HfB2 [P6/mmm, #191], fluorine trapped by the hafnium vacancy, F next to 6 B and 2 Hf; DFT-r2SCAN; nearest F–B separation: 2.08 angstrom; nearest F–Hf separation: 2.19 angstrom; distance from F to the nearest ideal Hf lattice site (vacant): 1.10 angstrom